First-principles data

formula	space group	case	functional	remark	result
amorphous 3:1:2 indium-gallium-zinc oxide	-	O atom (bonded to 2 In and 2 Zn; 3.21 Å from the defect) at an O vacancy (charge +2; the missing O was bonded to 3 In and 1 Zn; nearest metals In at 2.4 Å, In at 2.4 Å, In at 2.4 Å, Zn at 2.9 Å and In at 3.2 Å)	r2SCAN meta-GGA	such values missed their lab check; a learned potential made the glass	quadrupole coupling C_Q of ¹⁷O -2.20 MHz; field-gradient asymmetry η 0.85
amorphous 3:1:1 indium-gallium-zinc oxide	-	Ga atom (bonded to 5 O at 1.85 to 1.99 Å), defect-free, quenched sample 2	r²SCAN with semicore states	such values missed their lab check; a learned potential made the glass; the sign means little, as η is near 1	quadrupole coupling C_Q of ⁷¹Ga 16.3 MHz
dissociation of PHCl into PCl and H in the gas phase	-	-	B2GP-PLYP-D3(BJ)//ωB97X-D3(BJ)	not checked against measurements	bond dissociation energy at 0 K 2.96 eV
amorphous SiO₂ with 4.1 OH groups/nm²	-	C atom (in C6H6N; bonded to 2 C and N) of the adsorbed product of the step OH* + aniline → NHPh* + H2O, coverage 0.69 per nm²	PBEsol ΔSCF on r²SCAN+rVV10 geometries	its lab check passed, but had no case like this; one small patch, and a learned potential made the glass; the surface is metastable, as it has a lower form; the product may have lower forms	core-level C 1s binding energy (from the vacuum level of the adsorbate-free surface, calibrated to one measured line) 291.35 eV
gas-phase insertion Pt(MeCp)(CH3)3 + SiCl2 → Pt(SiCl2CH3)(MeCp)(CH3)2	-	-	r²SCAN-D4//ωB97X-D3(BJ)	the same calculation in ωB97M-V missed its lab check on activation energies	activation enthalpy at 298 K (from separated reactants, singlet path) 64.6 kJ/mol
bcc W(110) with 7.9 C atoms per nm², deposited at random and annealed	-	mean of 2 samples, 114 Å² surface cell	r²SCAN + Boltzmann transport	this method missed its lab check	diffuseness 1 - p of electron scattering (share of drift momentum lost, 0 if specular) 0.689; added resistivity times thickness per surface of a thick film (averaged over current directions) 10.02 μΩ cm nm; added resistivity times thickness per surface of a thick film (current along [001]) 12.73 μΩ cm nm; added resistivity times thickness per surface of a thick film (current along [1-10]) 7.32 μΩ cm nm
bare Ru(0001) versus amorphous Al2O3 with 7.2 OH per nm²	-	initial uptake of bis(ethylcyclopentadienyl)ruthenium after the inhibitor 3-hexyne (100 Pa; a full layer wherever it stays), precursor at 10 Pa	transition-state theory on r²SCAN+rVV10 (no better than guessing on published processes)	this method missed its lab check on sticking probabilities; first steps on ideal surfaces, not a film's selectivity; one patch of a glass that a learned potential made; the slab has a lower form; this approach missed its lab check on selectivity; uptake on Ru(0001) is rough	log10 of the uptake rate on Ru(0001) over that on Al2O3 (150 °C) 1.0; log10 of the uptake rate on Ru(0001) over that on Al2O3 (250 °C) 0.8; log10 of the uptake rate on Ru(0001) over that on Al2O3 (350 °C) 0.9
amorphous Si₃N₄ with 4.3×10¹⁴ cm⁻² NH₂ and 4.3×10¹⁴ cm⁻² NH	-	tetrakis(dimethylamido)hafnium adsorbed on a full inhibitor layer of methanesulfonic acid (bound by MeSO3H + NH2* → CH3SO3* + NH3; 3.4 per nm²), less one molecule per cell,, 1.16 nm² cell, gas at 10 Pa	transition-state theory on ωB97M-V//r²SCAN+rVV10	not checked against measurements; one patch of a glass that a learned potential made; the slab has a lower form; with estimated vibrations	log10 of the equilibrium fractional coverage by the intact molecule, ignoring reactions (250 °C) -10.4
amorphous 5:1:6 indium-gallium-zinc oxide	-	In atom (bonded to 5 O at 2.13 to 2.54 Å), defect-free, quenched sample 2	HSE06 on r²SCAN geometries	such values missed their lab check, which had only other elements; a learned potential made the glass	quadrupole coupling C_Q of ¹¹⁵In -196 MHz
pristine copper (111) substrate	-	C atom (bonded to 2 H and 2 C; one of 2 alike) of intact adsorbed BuOH, coverage 1.14 per nm²	r²SCAN on r²SCAN+rVV10 geometries	the hole is probably overscreened in this small cell	Bader charge of C (with the core hole, counting its charge) -1.07 e; adsorbate's gain of Bader electrons with the core hole (which overstates the charge transfer) 0.30
CoSi	P2₁3, cubic	(310) facet, outer planes as cut: Co/Si/Si/Co at depths of 0.0/0.1/0.3/0.5 Å	RPBE//rev-vdW-DF2	not checked against measurements	surface energy 1.81 J/m²
one chromium atom on an unsupported 1H-WSe₂ monolayer with a pair of selenium vacancies stacked directly above one another in the two faces	-	at the transition state for passing through	r²SCAN+rVV10	the top is a crossing of two electronic states	deformation energy of the sheet 3.56 eV
aqueous cleavage of the Zn-O bond of Zn(OH)(H2O)2-OZn(OH)(H2O)2 (a cluster model of an oxide of In, Ga, Zn or Sn, such as IGZO or ITO) by two HF	-	3 further explicit waters, etchant at 1 mol/L, its parts already together, a path on which the metal first binds the new group	PBE0-D3(BJ)/SMD//B3LYP-D4	this method missed its lab check; the change with temperature is unreliable; the metal has fewer neighbors than in many solids, so may react far more easily than its film; the metal may hold too few waters; ωB97M-V's barriers on metals are below measured ones; forms with a further bridge, which can be much lower, were left out	log10 of the Eyring rate per bond in s⁻¹ (80 °C, 1 mol/L of preassociated etchant) 7.2
[FeCl(H₂O)₅]²⁺ in aqueous solution	-	octahedral, sextet	ωB97M-V/SMD//B3LYP-D4 with 12 explicit outer waters	-	total intrinsic atomic orbital charge on the outer waters 0.83 e
Si dangling bond backed by two O and one Si near the SiO₂/Si(001) interface (model 2)	-	0.9 Å into the amorphous SiO2 from interface 1, total charge 0, reaction: Si-H + H′2 → Si-H′ + HH′	HISS	one path at one site in one model; the same calculation in HSE06 missed its lab check	energy of the initial state relative to the neutral passivated site alone and H2 in the gas 0.09 eV; energy of the transition state relative to the neutral passivated site alone and H2 in the gas 2.54 eV; energy of the final state relative to the neutral passivated site alone and H2 in the gas 0.00 eV
F_O defect in a-In-Ga-Zn-O with a cation ratio of In:Ga:Zn = 1:3:6	-	at an O site originally bonded to Ga at 1.83 Å, Zn at 1.94 Å, Zn at 1.94 Å, Zn at 2.40 Å, Fermi level at the conduction band minimum, against ½F2 and ½O2	r2SCAN meta-GGA	a learned potential made the glass; not checked against measurements; one site in one model; in a larger cell the conduction band may take its electrons	formation energy (charge -1) 0.98 eV
TiCl₄ adsorbed at the bare (110) facet of GaSb	-	coverage 0.63 per nm², intact	RPBE-D3//r²SCAN+rVV10	the same calculation in r2SCAN+rVV10 missed its lab check	adsorption energy (negative if bound) -0.72 eV
water attack on cluster-modeled ZrO₂ (Zr(OH)₃-OZr(OH)₃) with Zr-O bond rupture in aqueous solution	-	3 further explicit waters, in pure water, hydrolysis	ωB97M-V/SMD//B3LYP-D4	this method missed its lab check; includes the metal's uptake of water; the metal may hold too few waters; forms with a further bridge, which can be much lower, were left out	Gibbs energy of the reactant complex relative to the separated reactants (25 °C) -67.2 kJ/mol; Gibbs energy of the transition state relative to the separated reactants (Zr-O breaks, 25 °C) -12.7 kJ/mol; Gibbs energy of the product complex relative to the separated reactants (25 °C) -14.3 kJ/mol
amorphous oxide of Ga and Zn in the atomic ratio 1:2	-	O atom (bonded to 2 Ga and 2 Zn; 2.96 Å from the defect) at an O vacancy (charge +2; the missing O was bonded to 2 Ga and 2 Zn; nearest metals Ga at 2.1 Å, Zn at 2.4 Å, Zn at 2.8 Å, Ga at 3.0 Å and Zn at 3.4 Å)	r2SCAN meta-GGA	such values missed their lab check; a learned potential made the glass; includes a lasting rearrangement of the glass	quadrupole coupling C_Q of ¹⁷O -3.13 MHz; field-gradient asymmetry η 0.62
wurtzite-type AlN doped with beryllium on 2.08% of the cation sites and oxygen on 2.08% of the anion sites	-	stress-free, one quasi-random Al47BeN47O cell, single domain	DFT (PBEsol)	not checked against measurements	elastic constant C11 371 GPa; elastic constant C12 133 GPa; elastic constant C13 105 GPa; elastic constant C33 351 GPa; elastic constant C44 110 GPa
amorphous oxide of In and Zn in the atomic ratio 2:1	-	O atom (bonded to 4 In; 3.86 Å from the defect) at an O vacancy (charge 0; the missing O was bonded to 2 In and 2 Zn; nearest metals In at 1.7 Å, Zn at 2.2 Å, In at 2.4 Å, Zn at 2.6 Å and Zn at 3.3 Å)	LAK on r²SCAN geometries	such values missed their lab check; a learned potential made the glass	quadrupole coupling C_Q of ¹⁷O 3.35 MHz
pair of neutral N and Au atoms in vacuum	-	lowest electronic state found, positive if the Au end is positive	scalar-relativistic r²SCAN	-	dipole moment (0.5 Å apart) -1.01 D; dipole moment (0.6 Å apart) -3.38 D; dipole moment (0.7 Å apart) -2.67 D; dipole moment (0.8 Å apart) -2.39 D; dipole moment (0.9 Å apart) -2.03 D; dipole moment (1 Å apart) -1.45 D
tetragonal (P42/nmc) Hf0.5Zr0.5O2 with uncompensated vacancies on 1.56% of the O sites	-	clamped to the polar phase's (001) plane at -2% biaxial strain, in its own lowest orientation, one quasi-random Hf16Zr16O63 cell	r²SCAN+rVV10	-	mean Born effective charge of Hf 5.36 e; mean Born effective charge of Zr 5.28 e; mean Born effective charge of O -2.70 e
gas-phase dissociative electron attachment e⁻ + SiH3(nBu) → SiH3 + nBu⁻	-	-	PBE0-D3(BJ)//ωB97X-D3(BJ)	not checked against measurements	thermochemical threshold energy at 0 K 3.62 eV